Crystal; Symmetry; System; Theory; Remark; Result
cubic Y2O3; Ia-3; Cl migration by the vacancy mechanism, path: the lowest for long-range travel, on O's site, paired with a vacancy of O, charge +3; r2SCAN; "a rival form or path lies close; not checked against measurements"; "activation volume for migration (positive when the barrier increases with pressure) 5.4 Å3; minimum ∂E_m/∂ε_biax over orientations, (001) plane, tensile strain positive -149 meV/%; highest slope of migration energy vs. tensile biaxial strain in the (001) plane among hop orientations 44 meV/%; min. dE_m/dε over orientations (uniaxial stress ∥ [110], tensile ε > 0) -107 meV/%; max. dE_m/dε over orientations (uniaxial stress ∥ [110], tensile ε > 0) 21 meV/%"
bixbyite In₂O₃; Ia3̄; diffusion of the La_{In}-Vac_{In} complex, path: the lowest for long-range travel, charge -3; PBEsol; "a rival form or path lies close; not checked against measurements"; "activation volume for migration (positive when the barrier increases with pressure) 2.8 Å3; minimum ∂E_m/∂ε_biax over orientations, (001) plane, tensile strain positive -133 meV/%; highest slope of migration energy vs. tensile biaxial strain in the (001) plane among hop orientations 69 meV/%; min. dE_m/dε over orientations (uniaxial stress ∥ [110], tensile ε > 0) -71 meV/%; max. dE_m/dε over orientations (uniaxial stress ∥ [110], tensile ε > 0) 59 meV/%"
fcc Ir; -; diffusion of the Ag_{Ir}-Vac_{Ir} complex, path: the lowest for long-range travel; r2SCAN; the same calculation in PBEsol missed its lab check; "activation volume for migration (positive when the barrier increases with pressure) 3.5 Å3; minimum ∂E_m/∂ε_biax over orientations, (111) plane, tensile strain positive -168 meV/%; highest slope of migration energy vs. tensile biaxial strain in the (111) plane among hop orientations -77 meV/%; min. dE_m/dε over orientations (uniaxial stress ∥ [100], tensile ε > 0) -192 meV/%; max. dE_m/dε over orientations (uniaxial stress ∥ [100], tensile ε > 0) 57 meV/%"
osbornite (TiN); -; Bᵢ diffusion, path: the lowest for long-range travel; r2SCAN; "a rival form or path lies close; not checked against measurements"; "activation volume for migration (positive when the barrier increases with pressure) 1.9 Å3; minimum ∂E_m/∂ε_biax over orientations, (001) plane, tensile strain positive -147 meV/%; highest slope of migration energy vs. tensile biaxial strain in the (001) plane among hop orientations -9 meV/%; min. dE_m/dε over orientations (uniaxial stress ∥ [100], tensile ε > 0) -60 meV/%; max. dE_m/dε over orientations (uniaxial stress ∥ [100], tensile ε > 0) 53 meV/%"
rhombohedral perovskite LaAlO₃; -; Hᵢ diffusion, path: the lowest for long-range travel within one plane, charge -1; PBEsol; "rough, as the host's stress is far from linear; a rival form or path lies close; not checked against measurements"; "activation volume for migration (positive when the barrier increases with pressure) 5.5 Å3; biaxial strain sensitivity of the activation energy for migration, (001) plane, tension positive -252 meV/%; min. dE_m/dε over orientations (uniaxial stress ∥ [100], tensile ε > 0) -96 meV/%; max. dE_m/dε over orientations (uniaxial stress ∥ [100], tensile ε > 0) 58 meV/%"
β-Ga₂O₃; -; diffusion of the C_{O}-Vac_{O} complex, path: the lowest for long-range travel along one line, charge 0; HSE06; "a rival form or path lies close; not checked against measurements"; "activation volume for migration (positive when the barrier increases with pressure) -9.1 Å3; biaxial strain sensitivity of the activation energy for migration, (001) plane, tension positive 368 meV/%; strain sensitivity of the diffusion (migration) barrier, ∂E_m/∂ε, uniaxial stress along [100], tension positive 297 meV/%"
hafnon (HfSiO₄); -; Fᵢ diffusion, path: the lowest for long-range travel along one line, charge +1; HSE06; "a rival form or path lies close; not checked against measurements"; "activation volume for migration (positive when the barrier increases with pressure) -5.1 Å3; biaxial strain sensitivity of the activation energy for migration, (001) plane, tension positive 51 meV/%; min. dE_m/dε over orientations (uniaxial stress ∥ [100], tensile ε > 0) -36 meV/%; max. dE_m/dε over orientations (uniaxial stress ∥ [100], tensile ε > 0) 84 meV/%"
Cu; Fm-3m; Cu migration by the vacancy mechanism, path: a nearest-neighbour hop; PBEsol; this method missed its lab check; "activation volume for migration (positive when the barrier increases with pressure) 1.6 Å3; minimum ∂E_m/∂ε_biax over orientations, (111) plane, tensile strain positive -25 meV/%; highest slope of migration energy vs. tensile biaxial strain in the (111) plane among hop orientations -17 meV/%; min. dE_m/dε over orientations (uniaxial stress ∥ [100], tensile ε > 0) -60 meV/%; max. dE_m/dε over orientations (uniaxial stress ∥ [100], tensile ε > 0) 26 meV/%"
diamond (C); -; Siᵢ diffusion, path: the lowest for long-range travel, charge 0; r2SCAN; "a change of spin could lower the barrier; this method missed its lab check"; "activation volume for migration (positive when the barrier increases with pressure) -1.6 Å3; minimum ∂E_m/∂ε_biax over orientations, (001) plane, tensile strain positive 44 meV/%; highest slope of migration energy vs. tensile biaxial strain in the (001) plane among hop orientations 132 meV/%; min. dE_m/dε over orientations (uniaxial stress ∥ [110], tensile ε > 0) -240 meV/%; max. dE_m/dε over orientations (uniaxial stress ∥ [110], tensile ε > 0) 310 meV/%"
wurtzite AlN; -; Auᵢ diffusion, path: the lowest for long-range travel within one plane, charge -1; PBEsol; "a rival form or path lies close; not checked against measurements"; "activation volume for migration (positive when the barrier increases with pressure) 2.9 Å3; biaxial strain sensitivity of the activation energy for migration, (001) plane, tension positive -52 meV/%; min. dE_m/dε over orientations (uniaxial stress ∥ [100], tensile ε > 0) -37 meV/%; max. dE_m/dε over orientations (uniaxial stress ∥ [100], tensile ε > 0) 13 meV/%"
diamond cubic Si; Fd3̄m; Fᵢ diffusion, path: the lowest for long-range travel, charge -1; PBEsol; the same calculation in r2SCAN missed its lab check; "activation volume for migration (positive when the barrier increases with pressure) 0.6 Å3; biaxial strain sensitivity of the activation energy for migration, (001) plane, tension positive -4 meV/%; min. dE_m/dε over orientations (uniaxial stress ∥ [110], tensile ε > 0) -38 meV/%; max. dE_m/dε over orientations (uniaxial stress ∥ [110], tensile ε > 0) 35 meV/%"
wurtzite GaN; P6₃mc; diffusion of the Si_{Ga}-Vac_{Ga} complex, path: the lowest for long-range travel within one plane, charge -2; r2SCAN; "a rival form or path lies close; not checked against measurements"; "activation volume for migration (positive when the barrier increases with pressure) -4.4 Å3; biaxial strain sensitivity of the activation energy for migration, (001) plane, tension positive 59 meV/%; min. dE_m/dε over orientations (uniaxial stress ∥ [100], tensile ε > 0) -30 meV/%; max. dE_m/dε over orientations (uniaxial stress ∥ [100], tensile ε > 0) 120 meV/%"
alpha-Al₂O₃; R3̄c; diffusion of the S_{O}-Vac_{O} complex, path: the lowest for long-range travel, charge +2; PBEsol; "a rival form or path lies close; not checked against measurements"; "activation volume for migration (positive when the barrier increases with pressure) 4.2 Å3; biaxial strain sensitivity of the activation energy for migration, (001) plane, tension positive -191 meV/%; min. dE_m/dε over orientations (uniaxial stress ∥ [100], tensile ε > 0) -101 meV/%; max. dE_m/dε over orientations (uniaxial stress ∥ [100], tensile ε > 0) -26 meV/%"
α-Ti; -; Oᵢ diffusion, path: the lowest for long-range travel; PBEsol; this method missed its lab check; "activation volume for migration (positive when the barrier increases with pressure) 4.4 Å3; biaxial strain sensitivity of the activation energy for migration, (001) plane, tension positive -46 meV/%; min. dE_m/dε over orientations (uniaxial stress ∥ [100], tensile ε > 0) -33 meV/%; max. dE_m/dε over orientations (uniaxial stress ∥ [100], tensile ε > 0) -3 meV/%"
fcc Rh; -; Bᵢ diffusion, path: the lowest for long-range travel; PBEsol; this method missed its lab check; "activation volume for migration (positive when the barrier increases with pressure) 3.0 Å3; minimum ∂E_m/∂ε_biax over orientations, (111) plane, tensile strain positive -182 meV/%; highest slope of migration energy vs. tensile biaxial strain in the (111) plane among hop orientations -49 meV/%; strain sensitivity of the diffusion (migration) barrier, ∂E_m/∂ε, uniaxial stress along [100], tension positive -22 meV/%"
α-quartz SiO₂; P3₂21; Crᵢ diffusion, path: the lowest for long-range travel along one line, charge 0; HSE06; "a rival form or path lies close; not checked against measurements"; activation volume for migration (positive when the barrier increases with pressure) -11.6 Å3
bcc Mo; -; diffusion of the W_{Mo}-Vac_{Mo} complex, path: the lowest for long-range travel; RPBE; "a rival form or path lies close; the same calculation in PBEsol missed its lab check"; "activation volume for migration (positive when the barrier increases with pressure) 0.1 Å3; minimum ∂E_m/∂ε_biax over orientations, (110) plane, tensile strain positive -41 meV/%; highest slope of migration energy vs. tensile biaxial strain in the (110) plane among hop orientations 36 meV/%; strain sensitivity of the diffusion (migration) barrier, ∂E_m/∂ε, uniaxial stress along [100], tension positive -1 meV/%"
diamond-cubic Ge; Fd-3m; S migration by the interstitial mechanism, path: the lowest for long-range travel, charge 0; HSE06; the same calculation in r2SCAN missed its lab check; "activation volume for migration (positive when the barrier increases with pressure) 3.3 Å3; minimum ∂E_m/∂ε_biax over orientations, (001) plane, tensile strain positive -64 meV/%; highest slope of migration energy vs. tensile biaxial strain in the (001) plane among hop orientations 50 meV/%; min. dE_m/dε over orientations (uniaxial stress ∥ [110], tensile ε > 0) -67 meV/%; max. dE_m/dε over orientations (uniaxial stress ∥ [110], tensile ε > 0) 45 meV/%"
monoclinic ordered Hf₀.₅Zr₀.₅O₂; Pc; Ptᵢ diffusion, an ordered alloy, path: the lowest for long-range travel along one line, charge 0; HSE06; "a rival form or path lies close; not checked against measurements"; "activation volume for migration (positive when the barrier increases with pressure) 0.0 Å3; biaxial strain sensitivity of the activation energy for migration, (001) plane, tension positive -98 meV/%; strain sensitivity of the diffusion (migration) barrier, ∂E_m/∂ε, uniaxial stress along [100], tension positive -77 meV/%"
MnP-type NiSi; -; diffusion of the Pd_{Ni}-Vac_{Ni} complex, path: the lowest for long-range travel; PBEsol; "a rival form or path lies close; not checked against measurements"; "activation volume for migration (positive when the barrier increases with pressure) 4.6 Å3; biaxial strain sensitivity of the activation energy for migration, (001) plane, tension positive -31 meV/%; strain sensitivity of the diffusion (migration) barrier, ∂E_m/∂ε, uniaxial stress along [100], tension positive 30 meV/%"
zincblende Si₀.₅Ge₀.₅; -; Heᵢ diffusion, an ordered alloy, path: the lowest for long-range travel, charge 0; HSE06; "a rival form or path lies close; not checked against measurements"; "activation volume for migration (positive when the barrier increases with pressure) 2.4 Å3; biaxial strain sensitivity of the activation energy for migration, (001) plane, tension positive -17 meV/%; min. dE_m/dε over orientations (uniaxial stress ∥ [110], tensile ε > 0) -27 meV/%; max. dE_m/dε over orientations (uniaxial stress ∥ [110], tensile ε > 0) 11 meV/%"
monoclinic HfO₂; -; diffusion of the S_{O}-Vac_{O} complex, path: the lowest for long-range travel within one plane, charge +2; HSE06; "a rival form or path lies close; not checked against measurements"; "activation volume for migration (positive when the barrier increases with pressure) 4.6 Å3; biaxial strain sensitivity of the activation energy for migration, (001) plane, tension positive -17 meV/%; strain sensitivity of the diffusion (migration) barrier, ∂E_m/∂ε, uniaxial stress along [100], tension positive 29 meV/%"
zincblende InP; F4̄3m; Hᵢ diffusion, path: the lowest for long-range travel, charge +1; HSE06; the same calculation in r2SCAN missed its lab check; "activation volume for migration (positive when the barrier increases with pressure) -9.5 Å3; minimum ∂E_m/∂ε_biax over orientations, (001) plane, tensile strain positive 15 meV/%; highest slope of migration energy vs. tensile biaxial strain in the (001) plane among hop orientations 86 meV/%; min. dE_m/dε over orientations (uniaxial stress ∥ [110], tensile ε > 0) 5 meV/%; max. dE_m/dε over orientations (uniaxial stress ∥ [110], tensile ε > 0) 80 meV/%"
B4 ZnO; -; Nᵢ diffusion, path: the lowest for long-range travel, charge +1; HSE06; "a rival form or path lies close; not checked against measurements"; activation volume for migration (positive when the barrier increases with pressure) -3.7 Å3